Computed values

FeRhF6 (space group R-3) | hybrid DFT (HSE06) | cell volume per atom 12.8 Å³ per atom
BaAsH (space group P2_1/m) | hybrid DFT (HSE06) | formation energy per atom -0.85 eV per atom
Cu2AuAg6Sn3 (space group C2/m) | DFT (r2SCAN) | isotropic aggregate VS 1.503 km s⁻¹ | θD^el 193.6 K
NaMg2AlS4 (space group I-42m) | DFT (PBEsol) | incompressibility 45 GPa
Mo3S5Te (space group P31m) | DFT (LDA) | computed band gap 0.19 eV
Nb4InGa (space group C2/m) | DFT (r2SCAN) | lowest optical phonon frequency at Γ (imaginary shown as negative) 92.99 cm^-1
TaMnFeSn (space group F-43m) | DFT (r2SCAN) | reciprocal of the direction-averaged inverse hole effective mass 0.521 m_0
Tl2WO4 (space group I-42m) | DFT (PBEsol) | mean electronic dielectric constant ε∞ 3.240 | direction-averaged n(0) 1.800 | refractive index difference ne − no 0.021 | lowest optical phonon frequency at Γ (imaginary shown as negative) 15.75 cm^-1; vs measured: Tl2WO4 (phase not stated): refractive index = 2.08 (at 589 nm)
Nb5WSn2 (space group P-4m2) | r2SCAN+SOC | formation energy per atom -0.16 eV per atom
Ta3Ag (space group Pm-3n) | SevenNet-l3i5 (machine-learned potential) (remark: without LO-TO splitting) | ω_max(Γ) 194 cm^-1
SrMg2PtPb (space group I4mm) | r2SCAN+SOC | density of states N(E) averaged over approximately EF ± 0.2 eV 0.550 states/eV per atom
MoPt2-type VPt2 (space group Immm) | DFT (r2SCAN) | largest Pt–ligand distance in the first coordination shell 2.842 Å